Computed values

Q: What does r2SCAN meta-GGA give for amorphous Zr2Al2O7 with one added Ge atom (charge state q = +4, lowest-energy site per supercell, averaged over supercells) (remark: this method missed its lab check; a learned potential made the glass)?
A: The nearest-neighbour distance from Ge is 1.77 angstrom.